With r²SCAN, we obtain for a Zn atom (bonded to 4 O and 1 H; to 5 O without the defect; 1.94 Å from the defect) at an O vacancy holding one H (charge -1; as H on metal; the missing O was bonded to 2 In and 2 Zn; nearest metals In at 1.9 Å, Zn at 2.1 Å, Zn at 2.1 Å, In at 2.2 Å and Zn at 3.5 Å) in amorphous In-Zn oxide (In:Zn = 1:2) (remark: not checked against measurements; a learned potential made the glass; it may ionize in a larger cell; metals trap two of the electrons, and in HSE06 such forms are almost never as stable as charge +1; without the cell's charged background, about 0.2 eV higher per unit of positive charge; with the core hole its sign may differ) a Zn 1s XPS binding energy shift (initial-state approximation) referenced to the mean of all Zn sites in the defect-free film of -0.09 eV and an initial-state zinc 1s core-electron binding energy minus that of the same atom without the defect of 0.62 eV.
Calculations on interstitial Mn in HfZrO4 in P-1 (an ordered alloy) with r²SCAN yield a QTAIM charge of the Mn atom with the defect in the +4 charge state of 1.87 e, a QTAIM charge of the Mn atom with the defect in the +3 charge state of 1.66 e, a QTAIM charge of the Mn atom with the defect in the +2 charge state of 1.32 e, a QTAIM charge of the Mn atom with the defect in the 0 charge state of 0.74 e, a QTAIM charge of the Mn atom with the defect in the -1 charge state of 0.54 e and a QTAIM charge of the Mn atom with the defect in the -2 charge state of 0.28 e.
Calculations on a Zn atom (bonded to 4 O; 3.94 Å from the defect) at an O vacancy holding one H (charge -1; as H on metal; the missing O was bonded to 2 Ga and 1 Zn; nearest metals Zn at 1.8 Å, Ga at 1.9 Å, Ga at 2.1 Å, Zn at 2.7 Å and Ga at 3.4 Å) in gallium zinc oxide (amorphous, 1 Ga per 2 Zn) with HSE06 on r²SCAN geometries (remark: such values missed their lab check; a learned potential made the glass; metals trap two of the electrons, and in HSE06 such forms are almost never as stable as charge +1) yield a ⁶⁷Zn C_Q of 32.3 MHz.
Calculations on the etch step (*Ge)(*GeH)Ge(OH)2 + H2O(g) → (*Ge)Ge(OH)3 + *GeH2 (H2O breaking the Ge-Ge chain bond; once the site has reacted with 1 H2O) on Ge(110), with one H on each top Ge atom (1.36 nm² cell) with HSE06-D3(BJ)//r²SCAN+rVV10 (remark: its k-points omit Γ, so the gap may be too wide) yield a calculated HOMO–LUMO gap of the thin slab before the step, including surface states of 2.38 eV, a vacuum-aligned HOMO level of the starting slab of -5.19 eV, a slab LUMO energy vs. vacuum before the reaction step of -2.80 eV, a calculated HOMO–LUMO gap of the thin slab at the transition state, including surface states of 1.98 eV and a calculated bandgap of the thin slab with surface states in the adsorbed-product configuration of 2.10 eV.
With r²SCAN+rVV10, we obtain for the band of the rock of NH2 bonded to Si (mixed with the motion of the slab's own bonds; 7 modes per cell) at the reacting site before the step N-H* + HfI4 → N-HfI3* + HI on β-Si₃N₄(0001) surface terminated with 6.0 NH₂ and 6.0 NH per nm² (cell area 1.5 nm²) (remark: such values missed their lab check in r2SCAN+rVV10) a position of the band's lowest-lying mode in the harmonic approximation of 869 cm^-1, a harmonic wavenumber of the highest mode in the band of 908 cm^-1, a harmonic IR band position for out-of-plane polarization of 900 cm^-1 and a harmonic IR band position for light polarized parallel to the surface of 877 cm^-1.
With LAK on r²SCAN geometries, we obtain for an O atom (neighbours Ga at 1.83 Å (which has 4 O), In at 2.08 Å (6 O), In at 2.12 Å (5 O); 2.74 Å from the defect) at interstitial H (charge -1; as H on metal; nearest metals Zn at 1.6 Å, In at 2.4 Å, Ga at 2.9 Å, In at 3.0 Å and In at 3.0 Å) in amorphous multicomponent oxide with In, Ga and Zn cations in a mole ratio of 4:1:1 (remark: such values missed their lab check; a learned potential made the glass; usually not the lowest form at this charge) a ¹⁷O quadrupolar coupling constant C_Q of 5.00 MHz and a η_Q of 0.74.
With LC-ωPBE-D3(BJ)/SMD//B3LYP-D4 with no outer waters, we obtain for the equilibrium [MoO₃(OH)]⁻ + C₄H₆O₅ ⇌ [MoO₂(C₄H₄O₅)(OH)(H₂O)]⁻ in aqueous solution (ligand, in any protonation state: L-malate) (remark: not checked against measurements, and ωB97M-V/SMD's mean absolute error on binding constants is 9.3 log units) a logarithm of the equilibrium constant (log_10 K) at 25 °C of 2.6.
With PBEsol ΔSCF on r²SCAN+rVV10 geometries, we obtain for an O atom (bonded to C and Ti, and to Mo of the surface; one of 2 alike) of intact adsorbed Ti(OiPr)4 on bare Mo(110) surface (at a coverage of 0.65/nm²) (remark: its lab check passed, but had no case like this) an O 1s binding energy (referenced to the Fermi level, calibrated to one measured line) of 531.81 eV.
With HSE, we obtain for Gd on Ge's site in α-quartz GeO2 in P3121 (remark: the carriers may be the host's own; a charge may not be stable; the host's gap may be too narrow; not checked against measurements; 4f levels left out) an E(+3/+2) - E_VBM of 0.66 eV and an E_CBM - E(+3/+2) of 4.92 eV.
With ωB97X-D3(BJ), we obtain for the metathesis reaction RuH₂(O)F₂ + SiH₄ → RuH₃(O)F + SiH₃F in the gas phase a newly formed Si–F bond distance in product 2 of 1.61 angstrom, a Mayer bond order between the newly bonded Si and F atoms in the second product of 1.06 and a Hirshfeld charge on Si in the second product of 0.43 e.
Calculations on Ge diffusing interstitially in ZrSi₂ in Cmcm (c < a < b setting) with r²SCAN yield a Bader charge on Ge at the saddle point of -0.67 e, a m_Ge at the TS of 0 Bohr magnetons, a relaxation volume at the saddle point of 17.7 Å^3, a d_min(Ge-Si) at the TS of 2.50 angstrom and a d_min(Ge-Zr) at the TS of 2.68 angstrom.
With HSE, we obtain for a substitutional vanadium impurity at the Hf site in baddeleyite-type HfO₂ (charge +2, spin 1/2, about C1 symmetry, nucleus: V with 6 O at 1.73 to 2.25 Å, part of the defect, 2.85 Å from the atom with the most spin) (remark: not checked against measurements; a lower, rearranged state exists) a vanadium-51 quadrupolar coupling C_Q of -3.09 MHz and a quadrupolar asymmetry parameter η_Q of 0.63.